Crystal  System  Method  Resistivity ρ at 300 K [micro-ohm cm]
WC-type molybdenum monophosphide  +1% equibiaxial strain in (11-20)  r2SCAN meta-GGA  11.8